Computed values

europium plutonium fluoride EuPuF₆ in R3̄m, #166 | r2SCAN+U | average Eu Bader charge: 2.12 e | average Pu Bader charge: 2.57 e | average F Bader charge: -0.78 e
ordered Hf₀.₅Ti₀.₅P in P3̄m1, #164 | r2SCAN | average Hf Bader charge: 1.76 e | average Ti Bader charge: 1.52 e | average P Bader charge: -1.64 e
strontium platinum gallium germanide SrPt₂GaGe in P4/nmm, #129 | r2SCAN | average Sr Bader charge: 1.44 e | average Pt Bader charge: -1.13 e | average Ga Bader charge: 0.51 e | average Ge Bader charge: 0.31 e
titanium tantalum oxide TiTa₂O₆ in C2/m, #12 | r2SCAN+U | average Ti Bader charge: 1.93 e | average Ta Bader charge: 2.93 e | average O Bader charge: -1.30 e
hafnium zirconium indium nitride Hf₂ZrInN in P4/mmm, #123 | r2SCAN | average Hf Bader charge: 1.11 e | average Zr Bader charge: 1.14 e | average In Bader charge: -1.27 e | average N Bader charge: -2.08 e
intermetallic La₄RhGa₃ in Pmm2, #25 | r2SCAN | average La Bader charge: 1.22 e | average Rh Bader charge: -1.46 e | average Ga Bader charge: -1.14 e
cesium samarium copper selenide CsSm₂CuSe₄ in Cmcm, #63 | r2SCAN+rVV10 | average Cs Bader charge: 0.77 e | average Sm Bader charge: 1.87 e | average Cu Bader charge: 0.35 e | average Se Bader charge: -1.21 e
EuIrGe3 in I4mm | r2SCAN | average Eu Bader charge: 1.41 e | average Ir Bader charge: -1.22 e | average Ge Bader charge: -0.06 e
intermetallic Ba₈MgZn₂ in C2/m, #12 | r2SCAN | average Ba Bader charge: 0.71 e | average Mg Bader charge: -1.77 e | average Zn Bader charge: -1.94 e
MgTiNi2Bi2 in I-42d | r2SCAN | average Mg Bader charge: 1.60 e | average Ti Bader charge: 1.36 e | average Ni Bader charge: -0.89 e | average Bi Bader charge: -0.59 e
magnesium nickel iridium arsenide Mg₂NiIrAs₂ in Ibam, #72 | r2SCAN | average Mg Bader charge: 1.63 e | average Ni Bader charge: -0.13 e | average Ir Bader charge: -1.05 e | average As Bader charge: -1.03 e
C₂₁H₁₃NOS₂ in P1̄, #2 | r2SCAN+rVV10 | average C Bader charge: 0.06 e | average H Bader charge: 0.07 e | average O Bader charge: -1.19 e | average N Bader charge: -1.33 e | average S Bader charge: 0.12 e